{"compound": "amorphous InGaZnO_x (In/Ga/Zn molar ratio 3/1/1)", "system": "O atom (neighbours In at 2.05 Å (which has 5 O), In at 2.25 Å (5 O), In at 2.27 Å (5 O), In at 2.32 Å (6 O)), defect-free, melt-quenched sample 1", "method": "r²SCAN ΔSCF", "remark": "not checked against measurements; a learned potential made the glass", "core-level O 1s binding-energy shift (relative to its element's mean in the defect-free film) [eV]": 0.00}
{"compound": "substitutional Re on the Ta site in amorphous Ru50Ta50", "system": "arithmetic mean over sites", "method": "PBEsol on r²SCAN geometries", "remark": "not checked against measurements; a learned potential made the glass; only 1 site gave a value; sites were chosen for an easy hop of the host's atom", "binding energy to a neighbouring Ta vacancy (positive if they attract) [eV]": -0.06}
{"compound": "amorphous AlF3 model", "system": "reaction AlBr* + 2 F* → Al vacancy + AlF2Br(g) at a top Al atom (originally bonded to 5 F), 1.39 nm² supercell", "method": "r²SCAN+rVV10", "remark": "not checked against measurements; one site of one small amorphous model", "desorption energy of the etch product [eV]": 4.24}
{"compound": "HBr adsorbed on bare NiSi(010), in the setting Pnma, whose b is the shortest axis", "system": "coverage 0.89 per nm², intact", "method": "r²SCAN+rVV10", "remark": "the thin slab distorts; the surface is metastable, as it has a lower form; at best metastable, as a reacted form is lower in r2SCAN+rVV10", "shortest bond from adsorbate Br to surface Ni [Å]": 2.58, "largest change in Br-H bond length on adsorption [Å]": 0.016}
{"compound": "acid hydrolysis reaction of Si(OH)3-OHf(OH)3 with H3O⁺ (aqueous Si–O cleavage, Hf silicate cluster model)", "system": "3 additional explicit water molecules, 1 M etchant, associative mechanism", "method": "LC-ωPBE-D3(BJ)/SMD//B3LYP-D4", "remark": "this method missed its lab check; the change with temperature is unreliable; the metal has fewer neighbors than in many solids, so may react far more easily than its film; the metal may hold too few waters; forms with a further bridge, which can be much lower, were left out", "log10 of the Eyring rate per bond in s⁻¹ (80 °C, 1 mol/L of etchant)": 1.9, "log10 of the Eyring rate per bond in s⁻¹ (160 °C, 1 mol/L of etchant)": 3.8}
{"compound": "the gas-phase reaction SiCl3(CH2CH2CH3) + Si(O)(OSiH3)3 → SiCl3(CH2CHCH3) + Si(OH)(OSiH3)3", "system": "second reactant: a molecular model of a non-bridging oxygen, which is an Si-O radical; surface modeled: silica", "method": "transition-state theory with Eckart tunneling on r²SCAN-D4//ωB97X-D3(BJ)", "remark": "not checked against measurements; a lower saddle may exist; overstated, as the saddle lies below the reactants", "log10 of the rate constant in cm³ molecule⁻¹ s⁻¹ (100 °C, high-pressure limit)": -12.6, "log10 of the rate constant in cm³ molecule⁻¹ s⁻¹ (200 °C, high-pressure limit)": -13.6, "log10 of the rate constant in cm³ molecule⁻¹ s⁻¹ (300 °C, high-pressure limit)": -14.3, "log10 of the rate constant in cm³ molecule⁻¹ s⁻¹ (400 °C, high-pressure limit)": -14.7}
{"compound": "pristine Mo(110)", "system": "reaction [C4H9O3P]H* + HfCl4 → [C4H9O3P]HfCl3* + HCl at a full inhibitor layer of butylphosphonic acid (bound by BuPO3H2 → PC4H10O3* + ½ H2; 5.9 per nm²), less one molecule per cell,, 1.54 nm² supercell, gas pressure 10 Pa", "method": "transition-state theory on optB88-vdW//r²SCAN+rVV10", "remark": "not checked against measurements; a higher saddle may lie on the way; a lower path may exist; the reference layer relaxed to a lower form; with estimated vibrations", "Arrhenius activation energy of the reaction from the adsorbed state (250 °C) [eV]": 2.39, "log10 of the rate constant of the reaction from the adsorbed state in s⁻¹ (250 °C)": -10.6, "log10 of the reaction probability per collision (250 °C)": -23.0}
{"compound": "Pt2Al3", "space_group": "P-3m1", "system": "V_Al", "method": "RPBE + transition-state theory with r²SCAN vibrations", "remark": "the same calculation in r2SCAN missed its lab check on diffusion in compounds", "log10 of the defect's own diffusion coefficient in cm²/s at 300 °C (along c)": -11.0}
{"compound": "gas-phase CuCl⁺ production via e⁻ + CuCl(OH2) → CuCl⁺ + H2O + 2e⁻", "method": "ωB97M-V//ωB97X-D3(BJ)", "remark": "not checked against measurements", "thermochemical threshold energy at 0 K [eV]": 11.19}
{"compound": "gaseous Ru(allyl)Br(CO)", "system": "name: (allyl)bromo(carbonyl)ruthenium", "method": "PBE0-D3(BJ)//ωB97X-D3(BJ)", "remark": "not checked against measurements", "vertical ionization energy [eV]": 8.38, "adiabatic ionization energy [eV]": 8.12, "vertical electron affinity [eV]": 0.81, "adiabatic electron affinity [eV]": 1.75, "anion vertical detachment energy [eV]": 2.84}
{"compound": "clean amorphous HfO2", "system": "reaction MoCl5 → MoCl4* + Cl* at a full inhibitor layer of aniline (bound by aniline → C6H6N* + H*; 1.7 per nm²), less one molecule per cell,, 1.19 nm² supercell, gas pressure 10 Pa", "method": "transition-state theory on rev-vdW-DF2//r²SCAN+rVV10", "remark": "not checked against measurements; its electronic state is in doubt; one patch of a glass that a learned potential made; the product can fall back, so it assumes a further step that takes 1 s; the reference layer relaxed to a lower form; with estimated vibrations", "log10 of the net rate per site in s⁻¹, ignoring competing reactions (250 °C)": 0.6, "log10 of the net rate per site in s⁻¹, ignoring competing reactions (400 °C)": 0.5, "log10 of the net rate per site in s⁻¹, ignoring competing reactions (550 °C)": 0.4}
{"compound": "hydroxylated wurtzite ZnO(0001), with 5.6 bridging OH per nm²", "system": "surface O atom (bonded to 4 Zn; 1.7 Å below the surface's top heavy atom; one of 6 alike)", "method": "HSE06 ΔSCF on r²SCAN+rVV10 geometries", "remark": "the slab has an unscreened polarization field; the slab's own field lowers the top's lines by roughly 0.2 eV against the substrate's", "core-level O 1s binding-energy shift (relative to the substrate's own line) [eV]": 0.06}
{"compound": "amorphous Al2O3 film between (110)-oriented molybdenum electrodes", "system": "model's 4 O atoms bonded to two Al in the amorphous Al2O3 in a stack", "method": "PBEsol on r²SCAN geometries", "remark": "atoms' shifts narrowly missed their lab check; one small model of the interface; the stack has a lower, rebuilt form; the shift's zero is unsure by a few tenths of an eV", "mean initial-state O 1s binding-energy shift (relative to the mean line 3 to 5.5 Å from the metal in the amorphous Al2O3) [eV]": -0.92, "lowest initial-state O 1s binding-energy shift (relative to the mean line 3 to 5.5 Å from the metal in the amorphous Al2O3) [eV]": -1.21, "highest initial-state O 1s binding-energy shift (relative to the mean line 3 to 5.5 Å from the metal in the amorphous Al2O3) [eV]": -0.48}
{"compound": "tetragonal (P42/nmc) HfO2 with Y on 12.5% of the cation sites and compensating vacancies on 3.12% of the O sites, with the dopants filling adjacent cation planes in turn, normal to the polar phase's c axis", "system": "stress-free, Hf28Y4O62 cell", "method": "PBEsol", "remark": "not checked against measurements; the tetragonal cell is distorted, and is tetragonal only on average", "mean optical permittivity": 5.00}
{"compound": "Co–Co pair (neutral atoms, isolated)", "system": "lowest state found, head-on (180° c.m. scattering), c.m. energies", "method": "scalar-relativistic ωB97M-V", "remark": "not checked against measurements", "distance of closest approach (at 1 eV) [Å]": 1.776, "distance of closest approach (at 3 eV) [Å]": 1.599, "distance of closest approach (at 10 eV) [Å]": 1.370, "distance of closest approach (at 30 eV) [Å]": 1.150, "distance of closest approach (at 100 eV) [Å]": 0.918, "distance of closest approach (at 300 eV) [Å]": 0.713}
{"compound": "gaseous Rh(CO)(PF3)⁺", "system": "singlet, cation of: carbonyl(trifluorophosphine)rhodium", "method": "r²SCAN-D4//ωB97X-D3(BJ)", "electronic energy of the triplet relative to the singlet [eV]": 0.51}
{"compound": "alpha-quartz SiO2", "space_group": "P3221", "system": "B on Si's site next to S on O's site, charge 0, C1 symmetry, local vibrational mode: the 3rd highest of 4, in a phonon gap", "method": "r²SCAN", "remark": "its lab check passed, but had no case like this", "isotope shift of the harmonic wavenumber (¹⁰B in place of ¹¹B at the defect's B) [cm-1]": 7.6}
{"compound": "rupture of the Ge–H bond of the Ge model cluster Ge(GeH3)2F–H by HF(aq)", "system": "3 additional explicit water molecules, 1 M etchant, associative mechanism", "method": "PBE0-D3(BJ)/SMD//B3LYP-D4", "remark": "this method missed its lab check", "Gibbs energy of the reactant complex relative to the separated reactants (25 °C) [kJ/mol]": 23.9, "Gibbs energy of the intermediate relative to the separated reactants (adduct, 25 °C) [kJ/mol]": 44.2, "Gibbs energy of the second transition state relative to the separated reactants (Ge-H breaks and H transfer, 25 °C) [kJ/mol]": 114.3, "Gibbs energy of the product complex relative to the separated reactants (25 °C) [kJ/mol]": 13.7}
{"compound": "β-Si3N4", "space_group": "P63/m", "system": "B on Si's site, net spin 1 μB at charge 0 and 0 μB at charge -1", "method": "r²SCAN", "remark": "from an extrapolated curve; such barriers missed their lab check, and real ones can be far lower", "classical capture barrier from the configuration-coordinate curves (hole capture at charge -1) [eV]": 0.03, "Marcus capture barrier (hole capture at charge -1) [eV]": 0.04}
{"compound": "the aqueous cleavage of the Ge-O bond of Ge(OH)2F-OSiH3 (a cluster model of SiGe's oxide) by H2O2 (keeping its O-O bond)", "system": "3 further explicit waters, etchant at 1 mol/L, associative path", "method": "ωB97M-V/C-PCM//B3LYP-D4", "remark": "this method missed its lab check; the change with temperature is unreliable", "log10 of the Eyring rate per bond in s⁻¹ (80 °C, 1 mol/L of etchant)": 4.5}
{"compound": "a-Ga-Zn-O (cation ratio Ga:Zn = 5:1)", "system": "Ga atom (bonded to 4 O; 3.85 Å from the defect) (the lower in shift of 2 such) at interstitial H (charge +1; as a hydroxyl; nearest metals Ga at 2.5 Å, Ga at 2.5 Å, Zn at 2.6 Å, Zn at 2.9 Å and Ga at 3.1 Å)", "method": "r²SCAN", "remark": "not checked against measurements; a learned potential made the glass; without the cell's charged background, about 0.2 eV higher per unit of positive charge; with the core hole its sign may differ", "initial-state Ga 1s binding-energy shift (relative to its element's mean in the defect-free film) [eV]": -0.22, "initial-state Ga 1s binding-energy shift (relative to the same atom without the defect) [eV]": 0.12}
{"compound": "amorphous SiO2 layer capped with amorphous Al2O3", "system": "interface (2)", "method": "TASK", "remark": "one small model of the interface; the same calculation in HSE06 missed its lab check", "valence band offset (VBM of amorphous Al2O3 less that of amorphous SiO2) [eV]": 0.61, "conduction band offset (CBM of amorphous SiO2 less that of amorphous Al2O3) [eV]": 1.77}
{"compound": "bare TiN(100) surface", "system": "reaction WOCl4 → WOCl3* + Cl*, surface cell area 1.16 nm²", "method": "optB88-vdW//r²SCAN+rVV10", "remark": "not checked against measurements", "reaction energy (from the separated reactants to the adsorbed products) [eV]": -4.66}
{"compound": "hexagonal ReB2", "method": "RPBE", "remark": "not checked against measurements", "product ρλ of resistivity and mean free path (constant mean free path, along a) [×10⁻¹⁶ Ω m²]": 17.7, "product ρλ of resistivity and mean free path (constant mean free path, along c) [×10⁻¹⁶ Ω m²]": 6.36, "product ρλ of resistivity and mean free path (constant mean free path, averaged over directions) [×10⁻¹⁶ Ω m²]": 11.1}